[r²SCAN] an O vacancy with added NH near the interface of amorphous SiO2 on amorphous InGaZnO4, 1.3 Å into the amorphous InGaZnO4 from interface 1 (remark: one site in one model; includes a wider rearrangement of the stack; not checked against measurements): binding energy (positive if bound) relative to a free NH radical (charge +1 before and after) = 3.89 eV
[r²SCAN] O vacancy with added NH near the interface of amorphous Al2O3 on amorphous InGaZn4O7, in the amorphous Al2O3, 0.1 Å away from interface 1 (remark: one site in one model; a nearby site is lower; a lower state of another sort isn't counted; a lower structure may be missing; the passivant doesn't stay bonded at the defect; not checked against measurements): binding energy (positive if bound) relative to a free NH radical (Fermi level at mid-gap of amorphous InGaZn4O7) = 3.15 eV, binding energy (positive if bound) relative to a free NH radical (Fermi level at the CBM of amorphous InGaZn4O7) = 4.47 eV
[r²SCAN] regular Si-Si bond with added NH near the interface of Si4O5N2 on Si(001), z = 1.0 Å into Si, with z = 0 at interface 1 (remark: one site in one model; a lower structure may be missing; not checked against measurements): binding energy (positive if bound) relative to a free NH radical (charge 0 before and after) = 5.38 eV, binding energy (positive if bound) relative to a free NH radical (Fermi level at the VBM of Si) = 5.38 eV, binding energy (positive if bound) relative to a free NH radical (Fermi level at mid-gap of Si) = 5.38 eV, binding energy (positive if bound) relative to a free NH radical (Fermi level at the CBM of Si) = 5.38 eV
[HSE06] O vacancy with added NH near the interface of amorphous Al2O3 on amorphous InGaZnO4, in the amorphous Al2O3, 0.4 Å away from interface 2 (remark: one site in one model; includes a wider rearrangement of the stack; an unsure charge correction; a lower structure may be missing; not checked against measurements): binding energy (positive if bound) relative to a free NH radical (Fermi level at the CBM of amorphous InGaZnO4) = 3.88 eV
[HISS] O vacancy with added NH near the interface of amorphous HfO2 on amorphous In2O3, in the amorphous HfO2, 2.0 Å away from interface 1 (remark: one site in one model; a lower structure may be missing; the passivant doesn't stay bonded at the defect; includes a wider rearrangement of the stack; not checked against measurements): binding energy (positive if bound) relative to a free NH radical (charge +2 before and after) = 2.40 eV, binding energy (positive if bound) relative to a free NH radical (Fermi level at the VBM of amorphous In2O3) = 7.19 eV, binding energy (positive if bound) relative to a free NH radical (Fermi level at mid-gap of amorphous In2O3) = 4.23 eV
[r²SCAN] an O vacancy with added NH near the interface of HfO2/SiO2 on Si0.75Ge0.25(001) strained to Si, 0.1 Å into the amorphous SiO2 from interface 1, the upper (001) face of Si0.75Ge0.25 against SiO2 (remark: one site in one model; not checked against measurements): binding energy (positive if bound) relative to a free NH radical (charge 0 before and after) = 5.43 eV, binding energy (positive if bound) relative to a free NH radical (Fermi level at the VBM of Si0.75Ge0.25) = 5.43 eV, binding energy (positive if bound) relative to a free NH radical (Fermi level at mid-gap of Si0.75Ge0.25) = 5.43 eV, binding energy (positive if bound) relative to a free NH radical (Fermi level at the CBM of Si0.75Ge0.25) = 5.43 eV
[HSE06] O vacancy with added NH near the interface of amorphous Al2O3 on amorphous InGa3Zn2O8, in the amorphous InGa3Zn2O8, 0.3 Å away from interface 1 (remark: one site in one model; not checked against measurements): binding energy (positive if bound) relative to a free NH radical (charge 0 before and after) = 4.39 eV
[r²SCAN] O vacancy with added NH near the interface of amorphous HfO2 on amorphous In3GaZn2O8, in the amorphous In3GaZn2O8, 0.5 Å away from interface 1 (remark: one site in one model; not checked against measurements): binding energy (positive if bound) relative to a free NH radical (charge 0 before and after) = 4.64 eV, binding energy (positive if bound) relative to a free NH radical (Fermi level at the CBM of amorphous In3GaZn2O8) = 4.64 eV
[HISS] O vacancy with added NH near the interface of amorphous HfO2 on amorphous InGa3Zn2O8, in the amorphous InGa3Zn2O8, 0.7 Å away from interface 1 (remark: one site in one model; not checked against measurements): binding energy (positive if bound) relative to a free NH radical (charge 0 before and after) = 4.48 eV, binding energy (positive if bound) relative to a free NH radical (Fermi level at the CBM of amorphous InGa3Zn2O8) = 4.48 eV
[r²SCAN] O vacancy with added NH near the interface of amorphous HfO2 on amorphous InGaZn4O7, in the amorphous InGaZn4O7, 0.6 Å away from interface 1 (remark: one site in one model; a nearby site is lower; a lower state of another sort isn't counted; includes a wider rearrangement of the stack; a lower structure may be missing; the passivant doesn't stay bonded at the defect; not checked against measurements): binding energy (positive if bound) relative to a free NH radical (charge +2 before and after) = 1.90 eV, binding energy (positive if bound) relative to a free NH radical (Fermi level at the VBM of amorphous InGaZn4O7) = 3.40 eV
[HSE06] O vacancy with added NH near the interface of amorphous Al2O3 on amorphous In3GaZn2O8, in the amorphous In3GaZn2O8, 0.4 Å away from interface 1 (remark: one site in one model; a lower structure may be missing; includes a wider rearrangement of the stack; not checked against measurements): binding energy (positive if bound) relative to a free NH radical (Fermi level at the VBM of amorphous In3GaZn2O8) = 3.98 eV, binding energy (positive if bound) relative to a free NH radical (Fermi level at mid-gap of amorphous In3GaZn2O8) = 2.42 eV